Formula  Case  Method  Remark  Orders of magnitude by which uptake on W(110) is faster than on Si3N4 at 150 °C  Orders of magnitude by which uptake on W(110) is faster than on Si3N4 at 250 °C  Orders of magnitude by which uptake on W(110) is faster than on Si3N4 at 350 °C
adsorbate-free W(110) against non-crystalline Si3N4 with 4.3 NH2 and 4.3 NH per square nanometre  initial uptake of tetrakis(dimethylamido)hafnium after the inhibitor hexamethyldisilazane (100 Pa; a layer with a one-molecule gap in each cell wherever it stays), precursor partial pressure 10 Pa  transition-state theory on r2SCAN+rVV10 (no better than guessing on published processes)  this method missed its lab check on sticking probabilities; first steps on ideal surfaces, not a film's selectivity; one patch of a glass that a learned potential made; the slab has a lower form; this approach missed its lab check on selectivity  0.8  2.3  3.4